DFT results

Formula & Symmetry & Theory & Remark & Result \\
\hline
SnSc4Se7 & P-3m1 & r²SCAN+rVV10 & - & lowest q = 0 optical phonon frequency ν$_{opt}$ (minus sign if imaginary) 16.58 cm⁻¹ \\
HfRuBr6 & P-31m & TM & - & theoretical VBM–CBM gap 1.7 eV \\
LaPd$_{2}$Al$_{3}$ & P6/mmm & r²SCAN+rVV10 & - & D(E) averaged from about 0.2 eV below to about 0.2 eV above E$_{F}$ 0.426 states/eV per atom \\
P$_{2}$O$_{3}$ & Fdd2 & r2SCAN & - & lowest q = 0 optical phonon frequency ν$_{opt}$ (minus sign if imaginary) 47.83 cm⁻¹; relative permittivity ε$_{r}$ (electronic contribution, averaged over directions) 2.781; polarization-averaged long-wavelength refractive index 1.668 \\
Hf$_{2}$GaBi$_{3}$ & P-4m2 & PBEsol & - & D(E) averaged from about 0.2 eV below to about 0.2 eV above E$_{F}$ 0.455 states/eV per atom \\
CuGaSn & F-43m & PBEsol & - & D(E) averaged from about 0.2 eV below to about 0.2 eV above E$_{F}$ 0.359 states/eV per atom; mean Fermi velocity ⟨v$_{F}$⟩ 11.65 10⁵ m/s; modulus of rigidity (Hill average) 22.23 GPa; Hill-averaged Young's modulus 61.00 GPa; elastic modulus C$_{11}$ 111.4 GPa; elastic modulus C$_{12}$ 63.47 GPa \\
CuAuZnGeTe$_{4}$ & I-4 & PBEsol & - & D(E) averaged from about 0.2 eV below to about 0.2 eV above E$_{F}$ 0.122 states/eV per atom \\
La$_{4}$PtIn$_{3}$ & Pmm2 & MACE-MPA-0 (machine-learned potential) & doubtful: it relaxed to a cell whose proportions differ from the given one's by over 8%; without LO-TO splitting & ω$_{max}$(Γ) 137 cm⁻¹ \\
Zn4STe3 & P3m1 & optB88-vdW & - & modulus of rigidity (Hill average) 22.11 GPa; Hill-averaged Young's modulus 57.43 GPa; elastic modulus C$_{11}$ 77.45 GPa; elastic modulus C$_{12}$ 35.38 GPa; elastic modulus C$_{13}$ 26.46 GPa \\
ordered Sr$_{2.5}$Ca$_{0.5}$GeO & I4/mmm & PBEsol & doubtful: the cell and its end members may not have kept one structure & mixing energy relative to Ca$_{3}$GeO and Sr$_{3}$GeO in the Pm-3m structure 10.26 meV atom⁻¹ \\
Zn$_{7}$S$_{5}$SeTe & R3m & r2SCAN & - & D(E) averaged from about 0.4 eV below to about 0.4 eV above E$_{F}$ 0.119 states/eV per atom \\
Ga5Al3N6As2 & P3m1 & PBEsol & - & E$_{f}$ -0.5 eV per atom \\